First-principles data

PBEsol predicts that a (100)-oriented surface of ordered Ta₀.₅Nb₀.₅As₀.₅P₀.₅ in Imm2 (6.7 Å slab) has a mean NN distance of 2.472 Å, a film thickness t from the outermost nuclear positions of 5.326 Å and a minimum atomic pair distance r_min of 2.370 Å.
PBEsol gives a (010)-oriented surface of CrTi₃CN₃ in Cm (4.5 Å slab) a mean NN distance of 1.960 Å, a film thickness t from the outermost nuclear positions of 3.200 Å and a minimum atomic pair distance r_min of 1.797 Å.
PBEsol predicts that a (112̄0)-oriented surface of SnHgN₂ in R3m (3.6 Å slab) has a mean NN distance of 1.991 Å, a film thickness t from the outermost nuclear positions of 2.301 Å and a minimum atomic pair distance r_min of 1.954 Å.
PBE predicts that a (100)-oriented surface of ordered In₀.₂₅Ga₀.₂₅Al₀.₅N in I4̄ (6.9 Å slab) has a mean NN distance of 1.875 Å, a film thickness t from the outermost nuclear positions of 6.072 Å and a minimum atomic pair distance r_min of 1.489 Å.